At the r2SCAN+rVV10 level, a neutral missing Ge atom (VGe) (site 2 of 2) in Sc2Ge2Te5 (R3m, No. 160) (cell size N_atoms = 36) shows a density of states within about 0.4 eV of the Fermi energy of 0.222 states/eV per atom. At the DFT-PBEsol level, YbRu2Ge2 (I4/mmm, No. 139) (remark: doubtful) shows a density of states within about 0.4 eV of the Fermi energy of 3.159 states/eV per atom.